| formula | space group | system | theory | remark | result |
|---|---|---|---|---|---|
| pristine Si₀.₅Ge₀.₅(100) with buckled dimers in a p(2×2) arrangement | - | O atom (in O3Ru; bonded to Ru, and to Si of the surface) of reacted RuO4 (split into ORu (on Ge and Si), 2 × O (on Ge and Si) and O (on Si)), adsorption density 0.82 nm⁻² | r2SCAN+rVV10 | one random arrangement of the alloy; other products may be lower | O-Ru bond distance 2.01 angstrom; interatomic distance of the O-Si bond (adsorbate to substrate) 1.62 angstrom; z coordinate relative to the highest non-hydrogen atom of the slab without adsorbate 0.3 angstrom |
| Ti(CH₃)Cl₃* → Ti(CH₂)Cl₃* + H* over Al-terminated Al₃Ti(110) in the presence of 7.1 CH₃ per nm² | - | supercell area of 1.4 nm² | rev-vdW-DF2 | the layer has a lower arrangement that the search missed; the layer rearranges into a higher form than its reference, and a lower one may exist; the search may have missed a lower arrangement of the layer; the layer is metastable; a lower path may have been missed | C-H bond length in the transition state (breaking bond) 1.57 angstrom; absolute value of the transition-state imaginary frequency, frozen slab 906 cm-1; E_ZPE(TS) − E_ZPE(IS) -0.18 eV |
| β-Si3N4 | P63/m | vanadium (V, which isn't a vacancy) on Si's site, charge -2, spin 3/2, about Cs symmetry, nucleus: Si with 4 N at 1.66 to 1.75 Å, 3.18 Å from the atom with the most spin, mean of 2 alike | hybrid DFT (HSE06) | the isotropic part lacks core polarization | smallest-magnitude principal value of the ²⁹Si hyperfine tensor -14.1 MHz; intermediate-magnitude principal value of the ²⁹Si hyperfine tensor -14.2 MHz; ²⁹Si principal hyperfine coupling constant of largest magnitude -16.2 MHz |
| wurtzite ZnO | P6₃mc | cobalt on the zinc site (CoZn), orientation-averaged, defect charge +1, spin moment 4 μB, concentration 1·10²⁰ cm⁻³, neglecting scattering by free electrons and holes | r2SCAN + T-matrix and Boltzmann transport | this method missed its lab check on dopants that give free carriers; the defect's scattering is probably a little low; leaves out scattering by the defect's spin or reorientation; the change in the bonds probably reaches beyond the atoms calculated | κL at 200 K 71.8 W/(m K); κL at 400 K 30.9 W/(m K); κL at 600 K 18.9 W/(m K) |